Formula & Symmetry & Case & Method & Remark & Result & lab value \\
\hline
Tl₃Al₃Se₅Te & Cm & titanium incorporated on the aluminum sublattice (site 3 of 3), 1/9 substitution & PBE+D3(BJ) & - & cell parameter a 19.91 angstrom; cell length b 3.979 angstrom; lattice parameter c 9.359 angstrom; average distance from the impurity site to the 4 nearest atoms 2.600 angstrom; ΔV/V (per-atom volumes) -0.674 % & - \\
3C-aluminium nitride (1 1 0) & - & film thickness 9.3 Å & HSE06@PBE & - & ionization energy 6.6 eV & AlN (P63mc): ionisation energy = 9.5 eV (air-exposed epitaxial film, unchanged after sputter and anneal, synchrotron ARUPS) \\
In2Ga2PAs3 & R3m & (11-20) surface, 6.1 Å film & LDA & - & CBM depth below vacuum 5.0 eV & - \\
WMoSi₄ (0 1 0) & Cmmm & film thickness 15.7 Å & PBE & - & vacuum work function 4.5 eV & - \\
Al₂NP (112̄0) & P3m1 & film thickness 3.5 Å & revPBE & - & CBM depth below vacuum 3.0 eV & - \\
Fe2W & P63/mmc & Mn substituting for Fe (site 1 of 2), 4.17% Mn & PBEsol & doubtful & cell parameter a 4.624 angstrom; lattice parameter c 7.637 angstrom; average distance from the impurity site to the 6 nearest atoms 2.346 angstrom; ΔV/V (per-atom volumes) 0.108 % & - \\
MgZnSe2 & P63mc & (10-10) surface, 7.1 Å film & SevenNet-l3i5 (machine-learned potential) & - & surface energy 0.4 J/m² & - \\
Pb2SSe & R-3m & neutral S-on-Se antisite, under +1.5% of biaxial strain in the (0001) plane ({111} on the underlying cubic axes), 28-atom cell, from the pure elements & PET-OMat-S (machine-learned potential) & - & defect formation energy 0.0 eV & - \\
PbSnS₂ & Amm2 & neutral tin-on-sulfur antisite (5-fold site), 24-site supercell, all Δμ = 0 relative to the elemental phases & r2SCAN+rVV10 & - & defect formation energy 2.9 eV & - \\
r-boron nitride & - & 2D slab, 2-layer slab & HSE06 & doubtful & ionization energy 6.6 eV & - \\
InGaSb2 & Pmn21 & - & LDA & - & ΔEf -0.1 eV per atom & - \\
ScSbSTe₂ & R3m & 2D slab, 3-layer slab & PBEsol & doubtful: it includes the strain energy of another functional's geometry & energy of cleavage 0.6 J/m² & - \\
löllingite-type ruthenium diarsenide & - & neutral ruthenium vacancy, Ru-rich limit, 24-atom supercell & r2SCAN & - & defect formation energy 3.3 eV & - \\
ThCr2Si2-type BaRh₂As₂ & - & - & PET-OMAD-S (machine-learned potential) & - & ΔEf -0.8 eV per atom & - \\
Sc4Zr2TiO12 & R-3 & - & HSE06 & - & theoretical energy gap 4.6 eV & - \\
Al₂MnCu (1 1 0) & P4/mmm & film thickness 4.0 Å & PBEsol & - & vacuum work function 4.6 eV & - \\
In₆Al (1 0 0) & C2/m & film thickness 17.5 Å & r2SCAN & - & vacuum work function 4.0 eV & - \\
Pt2Mo-type MoNi₂ (0 0 1) & - & film thickness 3.8 Å & PBE & - & density of states N(E) averaged over approximately EF ± 0.2 eV 2.162 states/eV per atom & - \\
Mg2CdO3 & P-3m1 & (10-10) surface, 8.1 Å film & r2SCAN & - & vacuum work function 3.7 eV & - \\
MgZn₃S₄ & P4̄3m & - & PET-OMat-S (machine-learned potential) & - & energy relative to the composition-weighted average of ZnS and MgS in their F4̄3m forms 9.726 meV atom⁻¹ & - \\
zinc-blende ScN & F-43m & - & PBEsol & - & highest Γ-point phonon frequency of the simulation cell 610.8 cm^-1 & - \\
GaAl3N3P & P3m1 & (11-20) surface, 6.6 Å film & r2SCAN & doubtful: it includes the strain energy of another functional's geometry & surface energy 1.0 J/m² & - \\
NbMo (1 1 0) & Pm3̄m & film thickness 13.7 Å & PBE & - & vacuum work function 4.5 eV & - \\
CsCl-type nickel monoaluminide (1 1 0) & - & film thickness 22.3 Å & PBEsol & - & density of states N(E) averaged over approximately EF ± 0.2 eV 0.440 states/eV per atom & - \\